DFT results

| Crystal | Symmetry | Functional | Net magnetic moment [μB/atom] |
|---|---|---|---|
| YInSe₂ | No. 166 | r2SCAN | 0.0 |
| LiBaSb | No. 62 | r²SCAN+rVV10 | 0.0 |